C3Nb2OZr2 in #166; r2SCAN; net magnetic moment μ 0.0 μB/atom
scandium telluride Sc2Te3 in #71; HSE06+D3; net magnetic moment μ 0.0 μB/atom